At the B2GP-PLYP-D3(BJ)//ωB97X-D3(BJ) level, the gas-phase dissociative ionization e⁻ + SiMe3(OAc) → SiMe3⁺ + OAc + 2 e⁻ (remark: not checked against measurements) shows a 0 K thermochemical threshold energy of 11.40 eV. According to ωB97M-V//ωB97X-D3(BJ), the gas-phase dissociative ionization e⁻ + TiMeF3 → TiMeF2⁺ + F + 2 e⁻ (remark: not checked against measurements) has a 0 K thermochemical threshold energy of 14.33 eV.